Simulation summary

KY2CuO4 (P-3m1) | r²SCAN+U | bulk modulus 100 GPa
monoclinic Al<sub>2</sub>Cu<sub>2</sub>LaSr<sub>3</sub>O<sub>10</sub> (No. 4), wavelength: 555, thickness: 200 | r2SCAN | smallest principal plasma frequency ħω_p 0.39 eV | intermediate-to-maximum principal plasma frequency ratio 0.97 | reflectivity R(λ = 555 nm) 9 % | plasmonic quality factor −ε<sub>1</sub>/ε<sub>2</sub> at 555 nm 0.00 | CIE L* 37 | colour coordinate a* -3
Sc4InGe3O4 (P-4m2) | r2SCAN | ΔH<sub>f</sub> -2.2 eV/atom
ZnGa3As4 (I-42m), spin-orbit: if heavy | r2SCAN | ρ<sub>ph</sub>(300 K) along the best-conducting direction (r2SCAN, SOC-corrected where applicable) 26.61 micro-ohm cm | resistivity along the most resistive direction divided by that along the least resistive (r²SCAN, any spin-orbit correction included) 1.01 | phonon-limited electrical resistivity at 77 K from the Ziman formula 3.84 micro-ohm cm | relative increase in electron-phonon resistivity with temperature at 300 K in r²SCAN (spin-orbit correction included, if any) 0.371 % per K | Drude momentum relaxation time of electrons at 300 K in r2SCAN, with any spin-orbit coupling correction included 13.1 fs | bare plasma frequency from the r2SCAN functional, after any correction for spin-orbit effects 3.74 eV
rhombohedral TiS<sub>2</sub> (No. 166) | r²SCAN+D4 | computed minimum vertical gap of the isolated monolayer minus its band gap 0.32 eV | single-layer E<sub>vac</sub> − E<sub>VBM</sub> (E<sub>vac</sub> − E<sub>F</sub> for a metal) 6.08 eV | vacuum level difference across the freestanding monolayer 0.00 eV | computed band gap increase from bulk to freestanding monolayer 0.18 eV | total magnetic moment per area of an isolated single layer 0 μB per nm²
hexagonal WV<sub>2</sub>C<sub>3</sub> (No. 194) | PBEsol | cell volume per atom 9 A^3/atom
triclinic V<sub>2</sub>NiO<sub>6</sub> | r²SCAN+U (remark: the magnetic order is undecided) | magnetization M 0.2 Bohr magnetons per atom
trigonal ZnCdMgP<sub>2</sub> (No. 156) | HSE06 | computed minimum direct energy gap 1.76 eV